crystal & symmetry & system & functional & remark & result \\
\hline
amorphous In-Ga-Zn oxide (In:Ga:Zn = 2:1:3) & - & Zn atom (with a share of the trapped electrons; neighbours O at 2.00, 2.02 and 2.09 Å; nearest metal In at 2.70 Å; 4.98 Å from the defect) at interstitial H (charge -1; as a hydroxyl; nearest metals Zn at 2.5 Å, Zn at 2.5 Å, In at 2.7 Å, Ga at 2.7 Å and Zn at 3.2 Å) & HSE06 ΔSCF on r2SCAN geometries & not checked against measurements; a learned potential made the glass; it may ionize in a larger cell; metals trap two of the electrons, and in HSE06 such forms are almost never as stable as charge +1; without the cell's charged background, about 0.2 eV higher per unit of positive charge & Zn 2p XPS binding energy shift vs. the mean over Zn atoms in the defect-free film -0.44 eV \\
GaAs & - & Zn$_{\mathrm{Ga}}$–Va$_{\mathrm{As}}$ complex, charge +2, atom: Zn with 3 As at 2.38 Å, part of the defect & r2SCAN ΔSCF & such values missed their lab check, which had only other elements; one k-point can split like atoms by about 0.3 eV & Zn 2p core-level shift with respect to Zn_Ga in the -1 charge state 1.21 eV; initial-state Zn 2p binding-energy shift with respect to the Zn_Ga defect with charge -1 1.08 eV; final-state contribution to the Zn 2p core-level shift relative to Zn on the Ga site in charge state -1 0.13 eV \\
amorphous oxide of In and Zn in the atomic ratio 1:1 & - & nearest metal to an H on metal at an O vacancy holding two H (charge 0) & LAK ΔSCF on r2SCAN geometries & not checked against measurements; a learned potential made the glass; some sites aren't minima in HSE06; some sites include a lasting rearrangement of the glass & maximum ΔE$_{B}$(Zn 2p) over 5 Zn-occupied sites, referenced to the mean for Zn in the defect-free film 0.34 eV; Zn 2p ΔBE spread (1σ over the 5 selected sites that are Zn) 0.25 eV \\
amorphous oxide of Ga and Zn in the atomic ratio 1:2 & - & Zn atom (with a share of the trapped electrons; neighbours O at 1.94, 1.98 and 2.00 Å; nearest metal Zn at 2.50 Å; 1.76 Å from the defect) at an O vacancy with one H 3.9 Å away (charge -1; as H on metal; the missing O was bonded to 4 Zn; the metals nearest to the vacant site are Zn at 1.6 Å, Zn at 1.8 Å, Zn at 1.9 Å, Zn at 2.1 Å and Zn at 2.9 Å) & LAK ΔSCF on r2SCAN geometries & not checked against measurements; a learned potential made the glass; it may ionize in a larger cell; metals trap two of the electrons, and in HSE06 such forms are almost never as stable as charge +1; without the cell's charged background, about 0.2 eV higher per unit of positive charge & Zn 2p XPS binding energy shift vs. the mean over Zn atoms in the defect-free film -0.69 eV \\
amorphous oxide of Ga and Zn in the atomic ratio 1:1 & - & Zn atom (neighbours O at 1.87, 1.96, 1.99 and 1.99 Å; nearest metal Zn at 2.84 Å), defect-free, melt-quenched sample 6 & LAK ΔSCF on r2SCAN geometries & not checked against measurements; a learned potential made the glass & Zn 2p XPS binding energy shift vs. the mean over Zn atoms in the defect-free film 0.16 eV \\
amorphous In-Ga-Zn oxide (In:Ga:Zn = 4:1:1) & - & Zn atom (neighbours O at 2.00, 2.02, 2.08, 2.12 and 2.13 Å; nearest metal In at 3.02 Å), defect-free, quenched sample 7 & r2SCAN ΔSCF & not checked against measurements; a learned potential made the glass & Zn 2p XPS binding energy shift vs. the mean over Zn atoms in the defect-free film -0.36 eV \\
zinc-blende ZnS & F-43m & vacancy of S next to a vacancy of S, charge 0, atom: Zn with 2 S at 2.41 to 2.47 Å and 2 Zn at 2.64 to 2.86 Å, part of the defect & PBEsol ΔSCF on r2SCAN geometries & such values missed their lab check, which had only other elements & change in zinc 2p binding energy from its perfect-crystal value 0.22 eV \\
amorphous In-Ga-Zn oxide (In:Ga:Zn = 5:1:6) & - & metal with a share of the trapped electrons at interstitial H (charge -1; with two electrons trapped on metals) & r2SCAN ΔSCF & not checked against measurements; a learned potential made the glass; without the cell's charged background, about 0.2 eV higher per unit of positive charge; most sites may ionize in a larger cell; some sites aren't minima in HSE06; most sites include a lasting rearrangement of the glass; most sites are probably less stable than at charge +1 & mean Zn 2p core-level binding-energy shift over 12 Zn sites (relative to the Zn mean in the defect-free film) -0.11 eV; Zn 2p BE shift vs. the defect-free film's Zn mean (lowest of 12 Zn sites) -0.53 eV; maximum ΔE$_{B}$(Zn 2p) over 12 Zn-occupied sites, referenced to the mean for Zn in the defect-free film 0.35 eV \\
amorphous In-Ga-Zn-O (In:Ga:Zn = 1:1:2) & - & Zn atom (neighbours O at 1.90, 1.99, 2.04 and 2.04 Å; nearest metal Ga at 2.62 Å; 2.44 Å from the defect) at interstitial H (charge +1; as a hydroxyl; nearest metals Zn at 2.4 Å, Zn at 2.6 Å, Zn at 2.8 Å, Ga at 2.9 Å and In at 3.0 Å) & LAK ΔSCF on r2SCAN geometries & not checked against measurements; a learned potential made the glass; includes a lasting rearrangement of the glass; without the cell's charged background, about 0.2 eV higher per unit of positive charge & Zn 2p XPS binding energy shift vs. the mean over Zn atoms in the defect-free film 0.35 eV \\
amorphous In-Ga-Zn-O (In:Ga:Zn = 1:1:4) & - & Zn atom (neighbours O at 1.92, 1.93, 2.00 and 2.08 Å; nearest metal Zn at 2.96 Å; 2.37 Å from the defect) at interstitial H (charge +1; as a hydroxyl; nearest metals Zn at 2.4 Å, Ga at 2.4 Å, Zn at 2.6 Å, In at 2.7 Å and Ga at 2.8 Å) & HSE06 ΔSCF on r2SCAN geometries & not checked against measurements; a learned potential made the glass; includes a lasting rearrangement of the glass; without the cell's charged background, about 0.2 eV higher per unit of positive charge & Zn 2p XPS binding energy shift vs. the mean over Zn atoms in the defect-free film 0.62 eV \\
amorphous oxide of In and Zn in the atomic ratio 1:5 & - & Zn atom (neighbours O at 2.00, 2.02 and 2.08 Å; H at 1.67 Å; nearest metal Zn at 2.58 Å; 1.67 Å from the defect) at an O vacancy holding one H (charge -1; as H on metal; the missing O was bonded to 4 Zn; nearest metals Zn at 1.7 Å, Zn at 1.8 Å, Zn at 1.9 Å, Zn at 2.1 Å and Zn at 3.2 Å) & LAK ΔSCF on r2SCAN geometries & not checked against measurements; a learned potential made the glass; it may ionize in a larger cell; metals trap two of the electrons, and in HSE06 such forms are almost never as stable as charge +1; without the cell's charged background, about 0.2 eV higher per unit of positive charge & Zn 2p XPS binding energy shift vs. the mean over Zn atoms in the defect-free film -0.14 eV \\
amorphous oxide of In and Zn in the atomic ratio 1:3 & - & Zn atom (with a share of the trapped electrons; neighbours O at 2.01, 2.05, 2.06 and 2.29 Å; nearest metal Zn at 2.63 Å; 1.67 Å from the defect) at an O vacancy with one H 2.5 Å away (charge -1; as H on metal; the missing O was bonded to 1 In and 3 Zn; the metals nearest to the vacant site are Zn at 1.5 Å, Zn at 1.7 Å, In at 2.1 Å, Zn at 2.1 Å and Zn at 3.1 Å) & LAK ΔSCF on r2SCAN geometries & not checked against measurements; a learned potential made the glass; it may ionize in a larger cell; metals trap two of the electrons, and in HSE06 such forms are almost never as stable as charge +1; without the cell's charged background, about 0.2 eV higher per unit of positive charge & Zn 2p XPS binding energy shift vs. the mean over Zn atoms in the defect-free film 0.00 eV \\
amorphous oxide of Ga and Zn in the atomic ratio 2:1 & - & Zn atom (with a share of the trapped electrons; neighbours O at 2.03, 2.06 and 2.44 Å; nearest metal Ga at 2.43 Å; 1.74 Å from the defect) at an O vacancy (charge 0; the missing O was bonded to 2 Ga and 1 Zn; nearest metals Ga at 1.7 Å, Zn at 1.7 Å, Ga at 2.4 Å, Ga at 3.2 Å and Ga at 3.5 Å) & HSE06 ΔSCF on r2SCAN geometries & not checked against measurements; a learned potential made the glass & Zn 2p XPS binding energy shift vs. the mean over Zn atoms in the defect-free film 0.36 eV \\
amorphous oxide of Ga and Zn in the atomic ratio 1:5 & - & Zn atom (neighbours O at 1.79, 1.82 and 2.11 Å; nearest metal Zn at 3.02 Å; 2.32 Å from the defect) at an O vacancy (charge +2; the missing O was bonded to 5 Zn; nearest metals Zn at 2.3 Å, Zn at 2.3 Å, Zn at 2.4 Å, Zn at 2.6 Å and Zn at 2.7 Å) & r2SCAN ΔSCF & not checked against measurements; a learned potential made the glass; includes a lasting rearrangement of the glass; without the cell's charged background, about 0.2 eV higher per unit of positive charge & Zn 2p XPS binding energy shift vs. the mean over Zn atoms in the defect-free film 0.95 eV \\
wurtzite ZnO & P63mc & Cu on Zn's site next to interstitial Li, charge 0, atom: Zn with 4 O at 1.93 to 2.06 Å and 1 Cu at 2.42 Å, 2.4 Å from the defect & PBEsol ΔSCF on r2SCAN geometries & such values missed their lab check, which had only other elements & change in zinc 2p binding energy from its perfect-crystal value 0.16 eV \\
amorphous InGaZn$_{4}$O$_{7}$ with an amorphous Al$_{2}$O$_{3}$ overlayer & - & Zn atom (bonded to 4 O at 1.91 to 2.15 Å; 2.1 Å from the defect's centre; 0.1 Å into the amorphous Al2O3 from the interface) at an O vacancy (charge +2; 1.0 Å into the amorphous InGaZn4O7 from the interface) in a stack & HSE06 ΔSCF & atoms' shifts narrowly missed their lab check; one small model of the interface; includes a wider rearrangement of the stack; includes this model's interface dipole & core-level shift (CLS) of Zn 2p from its mean binding energy inside the pristine (defect-free) amorphous InGaZn$_{4}$O$_{7}$ 1.32 eV \\
amorphous In-Ga-Zn-O (In:Ga:Zn = 2:3:1) & - & Zn atom (neighbours O at 1.88, 1.90, 1.94 and 2.31 Å; nearest metal In at 3.09 Å), defect-free, melt-quenched sample 5 & LAK ΔSCF on r2SCAN geometries & not checked against measurements; a learned potential made the glass & Zn 2p XPS binding energy shift vs. the mean over Zn atoms in the defect-free film 0.33 eV \\
amorphous In-Ga-Zn-O (In:Ga:Zn = 2:1:1) & - & Zn atom (with a share of the trapped electrons; neighbours O at 1.96 and 1.98 Å; H at 2.00 Å; nearest metal Ga at 2.47 Å; 1.53 Å from the defect) at an O vacancy holding one H (charge -1; as H on metal; the missing O was bonded to 1 In, 1 Ga and 1 Zn; nearest metals Zn at 1.5 Å, Ga at 1.8 Å, In at 2.0 Å, Ga at 2.7 Å and Zn at 3.5 Å) & r2SCAN ΔSCF & not checked against measurements; a learned potential made the glass; the structure isn't a minimum in HSE06; it may ionize in a larger cell; metals trap two of the electrons, and in HSE06 such forms are almost never as stable as charge +1; without the cell's charged background, about 0.2 eV higher per unit of positive charge & Zn 2p XPS binding energy shift vs. the mean over Zn atoms in the defect-free film 0.34 eV \\
amorphous In-Ga-Zn-O (In:Ga:Zn = 1:4:1) & - & Zn atom (neighbours O at 1.91, 2.18, 2.34 and 2.38 Å; H at 1.72 Å; nearest metal Ga at 2.97 Å; 1.72 Å from the defect) at an O vacancy holding one H (charge -1; as H on metal; the missing O was bonded to 1 In, 1 Ga and 1 Zn; nearest metals Zn at 2.2 Å, Ga at 2.2 Å, In at 2.5 Å, Ga at 2.8 Å and Zn at 3.1 Å) & LAK ΔSCF on r2SCAN geometries & not checked against measurements; a learned potential made the glass; it may ionize in a larger cell; metals trap two of the electrons, and in HSE06 such forms are almost never as stable as charge +1; without the cell's charged background, about 0.2 eV higher per unit of positive charge & Zn 2p XPS binding energy shift vs. the mean over Zn atoms in the defect-free film 0.55 eV \\
amorphous oxide of Ga and Zn in the atomic ratio 5:1 & - & Zn atom (with a share of the trapped electrons; neighbours O at 1.95, 2.08 and 2.39 Å; nearest metal Ga at 2.36 Å; 2.25 Å from the defect) at interstitial H (charge -1; as a hydroxyl; nearest metals Zn at 2.2 Å, Ga at 2.6 Å, Ga at 2.7 Å, Ga at 2.8 Å and Ga at 2.9 Å) & r2SCAN ΔSCF & not checked against measurements; a learned potential made the glass; metals trap two of the electrons; includes a lasting rearrangement of the glass; without the cell's charged background, about 0.2 eV higher per unit of positive charge & Zn 2p XPS binding energy shift vs. the mean over Zn atoms in the defect-free film 0.27 eV \\
ZnSe & - & N$_{\mathrm{Se}}$–Va$_{\mathrm{Se}}$ complex, charge -1, atom: Zn with 1 N at 1.91 Å and 2 Se at 2.46 Å, 1.9 Å from the defect & PBEsol ΔSCF on r2SCAN geometries & such values missed their lab check, which had only other elements & change in zinc 2p binding energy from its perfect-crystal value -0.19 eV \\
amorphous oxide of In and Zn in the atomic ratio 1:2 & - & Zn atom (neighbours O at 1.97, 1.98 and 1.99 Å; H at 1.63 Å; nearest metal Zn at 2.85 Å; 1.63 Å from the defect) at an O vacancy holding one H (charge -1; as H on metal; the missing O was bonded to 5 Zn; nearest metals Zn at 1.8 Å, Zn at 1.9 Å, Zn at 2.1 Å, Zn at 2.2 Å and Zn at 2.3 Å) & r2SCAN ΔSCF & not checked against measurements; a learned potential made the glass; it may ionize in a larger cell; metals trap two of the electrons, and in HSE06 such forms are almost never as stable as charge +1; without the cell's charged background, about 0.2 eV higher per unit of positive charge & Zn 2p XPS binding energy shift vs. the mean over Zn atoms in the defect-free film 0.12 eV \\
amorphous SiO2 on amorphous InGaZnO4 (model 2) & - & Zn atom (bonded to 3 O at 1.93 to 2.09 Å and 1 N at 1.95 Å; bonded to the added N; 1.4 Å into the amorphous InGaZnO4 from the interface) at an O vacancy with added N (charge -1; 2.2 Å into the amorphous InGaZnO4 from the interface) in a stack & HSE06 ΔSCF & atoms' shifts narrowly missed their lab check; one small model of the interface; includes a wider rearrangement of the stack & core-level shift (CLS) of Zn 2p from its mean binding energy inside the pristine (defect-free) amorphous InGaZnO$_{4}$ -0.20 eV \\
amorphous In-Ga-Zn-O (In:Ga:Zn = 1:3:6) & - & Zn atom (with a share of the trapped electrons; neighbours O at 1.93, 2.06 and 2.09 Å; nearest metal Ga at 2.47 Å; 1.67 Å from the defect) at an O vacancy holding one H (charge -1; as H on metal; the missing O was bonded to 1 Ga and 3 Zn; nearest metals Zn at 1.7 Å, Ga at 1.8 Å, Zn at 2.1 Å, Zn at 2.1 Å and Ga at 3.4 Å) & r2SCAN ΔSCF & not checked against measurements; a learned potential made the glass; it may ionize in a larger cell; metals trap two of the electrons, and in HSE06 such forms are almost never as stable as charge +1; without the cell's charged background, about 0.2 eV higher per unit of positive charge & Zn 2p XPS binding energy shift vs. the mean over Zn atoms in the defect-free film -0.25 eV \\